First-principles data

When MgMnSb (Pnma, no. 62) is calculated with r²SCAN + spin-orbit coupling, the magnetic anisotropy energy density is 0.085 MJ/m³ and the anisotropy energy E_ani is 0.033 meV per magnetic atom.
When Ni14RuIr (Amm2, no. 38) is calculated with r²SCAN + spin-orbit coupling, the magnetic anisotropy energy density is 0.027 MJ/m³ and the anisotropy energy E_ani is 0.0020 meV per magnetic atom.
We ran r²SCAN + spin-orbit coupling on TiFe2Pt9 (P4/mmm, no. 123) and found that its magnetic anisotropy energy density is 0.89 MJ/m³ and its anisotropy energy E_ani is 0.50 meV per magnetic atom.
We ran r²SCAN + spin-orbit coupling on Hf2ZrFe9 (R-3m) and found that its magnetic anisotropy energy density is -0.38 MJ/m³ and its anisotropy energy E_ani is -0.044 meV per magnetic atom.